Simulation summary

Calculations on the (110) surface of ScAuCuGa [F-43m] (4.5 Å film) with PBEsol yield a specific surface energy of 1.3 J/m2.